Calculated properties

| compound | space group | system | functional | remark | result |
|---|---|---|---|---|---|
| Ga2AlN3 | P3m1 | (11-20) surface, 7.9 Å film | DFT (PBEsol) | - | mean NN distance 1.871 angstrom; slab thickness between the outermost nuclei 6.452 angstrom; minimum nearest-neighbour distance 1.795 angstrom |
| CoAg | P6̄m2, #187 | (112̄0) face, film thickness 8.1 Å | DFT (PBE) | - | mean NN distance 2.478 angstrom; slab thickness between the outermost nuclei 7.252 angstrom; minimum nearest-neighbour distance 2.237 angstrom |
| CdAl₂ | Immm, #71 | (1 0 0) face, film thickness 10.1 Å | DFT (PBEsol) | - | mean NN distance 2.752 angstrom; slab thickness between the outermost nuclei 8.785 angstrom; minimum nearest-neighbour distance 2.723 angstrom |
| BiCuSeO | P4/nmm, #129 | (1 0 0) face, film thickness 9.7 Å | DFT (r2SCAN) | - | mean NN distance 2.297 angstrom; slab thickness between the outermost nuclei 8.112 angstrom; minimum nearest-neighbour distance 2.143 angstrom |
| ReP₃ | Pnma, #62 | (0 0 1) face, film thickness 12.9 Å | DFT (PBE) | - | mean NN distance 2.271 angstrom; slab thickness between the outermost nuclei 12.10 angstrom; minimum nearest-neighbour distance 2.171 angstrom |
| α-Ga2O3 | R-3c | (0001) surface, 6.7 Å film | DFT (PBEsol) | - | mean NN distance 1.866 angstrom; slab thickness between the outermost nuclei 4.506 angstrom; minimum nearest-neighbour distance 1.781 angstrom |
| CdMnTe2 | Pmn21 | (100) surface, 4.6 Å film | DFT (PBE) | not the ground state | mean NN distance 2.701 angstrom; slab thickness between the outermost nuclei 2.838 angstrom; minimum nearest-neighbour distance 2.673 angstrom |
| CdCuS2 | P3m1 | (11-20) surface, 3.8 Å film | DFT (PBEsol) | - | mean NN distance 2.223 angstrom; slab thickness between the outermost nuclei 2.984 angstrom; minimum nearest-neighbour distance 2.141 angstrom |
| ordered WSe₁.₅S₀.₅ | Cm, #8 | two-dimensional crystal, number of layers: 2 | r2SCAN+D3(BJ) | - | mean NN distance 2.466 angstrom; height difference Δz between the highest and lowest atoms 9.937 angstrom; average interlayer spacing 6.519 angstrom |
| ordered In₀.₈Al₀.₂P₀.₄As₀.₆ | C2, #5 | (1 0 0) face, film thickness 4.7 Å | DFT (PBEsol) | - | mean NN distance 2.518 angstrom; slab thickness between the outermost nuclei 3.829 angstrom; minimum nearest-neighbour distance 2.366 angstrom |
| TaPtAl₂ | Pmc2₁, #26 | (0 1 0) face, film thickness 11.3 Å | DFT (PBEsol) | - | mean NN distance 2.640 angstrom; slab thickness between the outermost nuclei 9.699 angstrom; minimum nearest-neighbour distance 2.567 angstrom |
| Ga₃Al₃As₂PSb₃ | P31m, #157 | (101̄0) face, film thickness 6.3 Å | DFT (PBE) | - | mean NN distance 2.498 angstrom; slab thickness between the outermost nuclei 4.887 angstrom; minimum nearest-neighbour distance 2.422 angstrom |
| ordered MoS₁.₅Se₀.₅ | P2₁/m, #11 | two-dimensional crystal, 1-layer-thick film | r2SCAN+D3(BJ) | - | mean NN distance 2.420 angstrom; height difference Δz between the highest and lowest atoms 3.264 angstrom; unit cell dimension a 3.204 angstrom; b lattice parameter 5.545 angstrom |
| Na2S | Pnma | (001) surface, 8.3 Å film | DFT (PBEsol) | - | mean NN distance 2.683 angstrom; slab thickness between the outermost nuclei 6.657 angstrom; minimum nearest-neighbour distance 2.644 angstrom |
| MgAl | R3̄m, #166 | (101̄0) face, film thickness 5.3 Å | DFT (PBE) | - | mean NN distance 2.834 angstrom; slab thickness between the outermost nuclei 4.513 angstrom; minimum nearest-neighbour distance 2.811 angstrom |
| TiRuSi | Pnma | (001) surface, 10.9 Å film | DFT (PBE) | - | mean NN distance 2.449 angstrom; slab thickness between the outermost nuclei 9.380 angstrom; minimum nearest-neighbour distance 2.326 angstrom |
| MgS | P63mc | (10-10) surface, 10.5 Å film | DFT (PBE) | - | mean NN distance 2.378 angstrom; slab thickness between the outermost nuclei 10.13 angstrom; minimum nearest-neighbour distance 2.271 angstrom |
| 1T-TaS₂ | - | two-dimensional crystal, number of layers: 4 | PBE+D3(BJ) | - | mean NN distance 2.468 angstrom; height difference Δz between the highest and lowest atoms 20.48 angstrom; average interlayer spacing 5.795 angstrom |
| SiO₂ | - | slab model of the (100) surface, roughly 8 Å in thickness, outermost O sites occupied by S | DFT (PBE) | - | mean NN distance 1.829 angstrom; height difference Δz between the highest and lowest atoms 9.236 angstrom; nearest-neighbour separation between a substitutional atom and the host film 2.068 angstrom |
| B3 AlP | - | (1 1 0) face, film thickness 11.7 Å | DFT (PBE) | - | mean NN distance 2.359 angstrom; slab thickness between the outermost nuclei 10.11 angstrom; minimum nearest-neighbour distance 2.335 angstrom |
| ordered YAlGe₀.₅Si₀.₅ | Amm2, #38 | (0 1 0) face, film thickness 8.0 Å | DFT (PBEsol) | - | mean NN distance 2.706 angstrom; slab thickness between the outermost nuclei 6.080 angstrom; minimum nearest-neighbour distance 2.599 angstrom |
| Fe2CoNi | Cmcm | (001) surface, 4.1 Å film | DFT (PBE) | - | mean NN distance 2.380 angstrom; slab thickness between the outermost nuclei 2.201 angstrom; minimum nearest-neighbour distance 2.372 angstrom |
| Pb₂SnTiO₆ | I4/m, #87 | (1 0 0) face, film thickness 5.7 Å | DFT (PBE) | - | mean NN distance 1.994 angstrom; slab thickness between the outermost nuclei 4.450 angstrom; minimum nearest-neighbour distance 1.831 angstrom |
| ordered Hf₀.₅Ti₀.₅O₂ | C2/m, #12 | (1 0 0) face, film thickness 5.0 Å | DFT (PBEsol) | - | mean NN distance 1.941 angstrom; slab thickness between the outermost nuclei 3.446 angstrom; minimum nearest-neighbour distance 1.882 angstrom |